Calculated properties

BEEF-vdW gives a neutral vacant Al site in Sn₂Al₃CoSc₃ (space group P31m) (27-atom cell, chemical potentials of the pure elements) (remark: doubtful: it includes the strain energy of another functional's geometry) a defect formation enthalpy ΔHf of 1.75 eV. mBEEF predicts that LaTi3O7 (space group P21/m) (remark: doubtful: the average over energy may be far from the value at the Fermi level itself, and can even change the other way) has an electronic DOS in a window of about ±0.4 eV centered on the Fermi energy of 0.267 states/eV per atom. PBEsol+SOC gives the (100) facet of NiPdFe (space group I4mm) (6.5 Å thick film) a magnetic moment of 1.36 μB/atom. MACE-MPA-0 (machine-learned potential) gives OsCs₂O₄ (space group I4̄2m) a volume per atom of 29.1 Å^3/atom. HSE predicts that Re substituting for Sr (9-fold site) in Ruddlesden–Popper Sr3Ti2O7 (space group I4/mmm) (1 in 12) (remark: doubtful: the result may have an error that comes from the set-up or the analysis) has a ⟨dNN⟩ (dopant site, 9-fold coordination) of 2.684 Å. GGA-PBEsol gives GaAg₂PdF₆ (space group P1̄) (remark: doubtful: the average over energy may be far from the value at the Fermi level itself, and can even change the other way) an electronic DOS in a window of about ±0.4 eV centered on the Fermi energy of 0.281 states/eV per atom. HSE predicts that Ga at the Zn position (6-fold site) in SnZn₈Au₆ (space group R3̄) (sublattice concentration 1/16) has a substitution energy E_sub of 0.04 eV. GGA-PBEsol gives the (001) facet of AlGa₂InSe₆ (space group C2/c) (6.5 Å thick film) a theoretical band gap of 1.46 eV.